First-principles data

spinel cadmium thioaluminate in Fd-3m, cubic | DFT-LDA | formation energy per atom -1.11 eV atom⁻¹